Calculated properties

DFT (r2SCAN) gives monoclinic Nb3VC2N2 (No. 8) a D(E) averaged from about 0.2 eV below to about 0.2 eV above E_F of 0.541 states/eV per atom.